Simulation summary

Within r²SCAN ΔSCF on r²SCAN+rVV10 geometries, a surface O atom (bonded to H and 3 Zn; level with the adsorbate-free surface's top heavy atom) beside the adsorbed product of the step OH* + aniline → NHPh* + H2O on ZnO(0001) (wurtzite, hydroxylated, 5.6 bridging OH/nm²) (at a coverage of 0.92/nm²) (remark: the slab has an unscreened polarization field; the product may have lower forms) is found to have an O 1s XPS shift due to final-state effects, measured from the substrate's own peak of 0.96 eV.